At the MS2 level, Cu2CdSnO4 (I4mm) shows a DOS within ~0.2 eV of E_F of 0.378 states/eV per atom.